PH$_{4}$I in P4/nmm by r2SCAN+rVV10 -> main component V$_{zz}$ of the EFG tensor at I 1.31 ×10²¹ V/m², asymmetry parameter η of the I EFG tensor 0.00, I quadrupolar coupling constant C$_{Q}$ (absolute value) 21.8 MHz, highest NQR transition frequency for I 6.53 MHz